With scalar-relativistic r2SCAN, we obtain for the H + Pd system (two neutral atoms in free space) (lowest-energy electronic solution found, interaction potential in units of the bare nucleus–nucleus Coulomb energy) (remark: not checked against measurements) a screening function (0.25 Å apart) of 0.227, a screening function (0.3 Å apart) of 0.187, a screening function (0.35 Å apart) of 0.153, a screening function (0.4 Å apart) of 0.123, a screening function (0.45 Å apart) of 0.0990 and a screening function (0.5 Å apart) of 0.0791.
Calculations on a C atom (bonded to 1 C at 1.64 Å and 3 Si at 1.92 to 1.94 Å; 2.1 Å from the defect's centre; 1.3 Å into the 4H-SiC from the interface at the Si face (0001) of 4H-SiC) at a C dangling bond (backed by three C, a C on a Si site of the top layer) with added Cl (charge 0; at the interface at the Si face (0001) of 4H-SiC) in a stack of model 4 of the polar SiO2/4H-SiC interfaces with HSE06 ΔSCF (remark: atoms' shifts narrowly missed their lab check; one small model of the interface) yield a core-level C 1s binding-energy shift (relative to the same atom without the defect) of 0.17 eV.
Calculations on an O atom (bonded to 2 In, 1 Ga and 1 Zn; 3.60 Å from the defect) at an O vacancy holding two H (charge +2; as one H on metal and a hydroxyl; the missing O was bonded to 2 In and 1 Ga; nearest metals Ga at 1.8 Å, In at 2.1 Å, In at 3.0 Å, Ga at 3.7 Å and Ga at 3.7 Å) in InGaZnO4 with an amorphous structure with r²SCAN (remark: not checked against measurements; a learned potential made the glass; without the cell's charged background, about 0.2 eV higher per unit of positive charge; with the core hole its sign may differ) yield an initial-state O 1s binding-energy shift (relative to its element's mean in the defect-free film) of 0.50 eV and an initial-state O 1s binding-energy shift (relative to the same atom without the defect) of 0.12 eV.
Calculations on the Σ3 (112)[1-10] symmetric tilt grain boundary in rock-salt HfN with RPBE (remark: not checked against measurements) yield a grain boundary energy of 1.502 J/m².
Calculations on a Cu atom occupying a Zr lattice site (Cu_Zr) in m-zirconium dioxide (charge -2, spin 1/2, about C1 symmetry, nucleus: O with 1 Cu at 2.10 Å and 3 Zr at 2.14 to 2.26 Å, 2.1 Å from the atom with the most spin) with PBEsol on HSE06 geometries yield an isotropic ¹⁷O hyperfine coupling a of -41.9 MHz, an axial ¹⁷O hyperfine coupling b (A∥ = a + 2b) of -15.7 MHz, a quadrupole coupling eQVzz/h of ¹⁷O of -2.06 MHz and a net spin on the atom (in its Voronoi cell) of 0.097 electrons.
With HSE06 ΔSCF on r2SCAN geometries, we obtain for a random atom in amorphous oxide with a metal composition of In:Ga:Zn = 1:2:1 (no defects) (remark: not checked against measurements; a learned potential made the glass) a core-level Ga 2p binding-energy shift (relative to its element's mean in the defect-free film, mean over 8 sites) of 0.09 eV, a core-level Ga 2p binding-energy shift (relative to its element's mean in the defect-free film, lowest of 8 sites) of -0.07 eV, a core-level Ga 2p binding-energy shift (relative to its element's mean in the defect-free film, highest of 8 sites) of 0.34 eV, a scatter (1σ) of the core-level Ga 2p binding-energy shift (over 8 sites) of 0.16 eV, a core-level In 3d binding-energy shift (relative to its element's mean in the defect-free film, mean over 8 sites) of 0.05 eV and a core-level In 3d binding-energy shift (relative to its element's mean in the defect-free film, lowest of 8 sites) of -0.58 eV.
With scalar-relativistic r2SCAN, we obtain for the Li + Pt system (two neutral atoms in free space) (lowest-energy electronic solution found, interaction potential in units of the bare nucleus–nucleus Coulomb energy) (remark: not checked against measurements; lacks spin-orbit coupling, which matters here) a screening function (1.3 Å apart) of 0.00206, a screening function (1.4 Å apart) of 0.00115, a screening function (1.5 Å apart) of 0.000487, a screening function (1.6 Å apart) of -3.86e-05 and a screening function (1.8 Å apart) of -0.00104.
Calculations on the reaction Al(hfac)3* + 3 H* (on O) → Al vacancy holding 3 H + Al(hfac)3(g) at a top Al atom (originally bonded to 3 O) on clean α-Al2O3(0001) (in-plane supercell area: 1.37 nm2) with HSE06-D3(BJ)//r2SCAN+rVV10 (remark: not checked against measurements; a state may be metastable; crowded by its periodic images) yield a desorption energy of the etch product of 4.50 eV.